{"compound": "ZrTa2C3", "space_group": "P-3m1", "system": "Sc substituting for Zr, 1 in 4", "method": "GGA-PBEsol", "substitution energy E_sub [eV]": 0.07}
{"compound": "TaNiSi2", "space_group": "#31", "system": "(100) surface, film 8.2 angstroms in thickness", "method": "r²SCAN", "mean density of states in a window of roughly ±0.2 eV centred on EF [states/eV per atom]": 0.392}
{"compound": "InGa3N2As2", "space_group": "#6", "method": "GGA-PBEsol", "mass density [g/cc]": 5.987, "average nearest-neighbour interatomic distance [Å]": 2.128, "a-axis length [Å]": 6.069, "cell parameter along the b axis [Å]": 3.581, "c [Å]": 6.405, "lattice parameter β (conventional cell) [degrees]": 91.45}
{"compound": "As4P3I3", "space_group": "Cm", "method": "HSEsol", "remark": "doubtful: the gap is so narrow that the bands may be crossed or inverted", "calculated min. direct gap [eV]": 0.167}